Simulation summary

compound & space group & case & theory & result \\
\hline
Pb2GaCl7 & P21/m & - & HSE06 & calculated VBM–CBM gap 4.85 eV \\
Ag$_{2}$SnBr$_{2}$F$_{4}$ & I4/mmm, #139 & - & r2SCAN+rVV10 & theoretical density 5.58 g/cc; energy above the lowest-energy combination of other phases 68 meV per atom; E$_{coh}$ 3.42 eV/atom \\
U$_{2}$Mo & Fmmm, #69 & - & r2SCAN & cell volume per atom 18.8 Å3/atom \\
PbWO4 & I41/amd & compare: structure & RPBE against the same structure & relative energy ΔE$_{RPBE}$ with respect to the trial's reported lower-energy structure -7 meV per atom \\